Computed values

crystal  symmetry  theory  shear modulus [GPa]  Young's modulus [GPa]
cubic In3 O1 Te1  Pm-3m  r²SCAN+rVV10  5  14
monoclinic Co16 O32 Rh1 Sr7  Pm  r²SCAN+U  83  213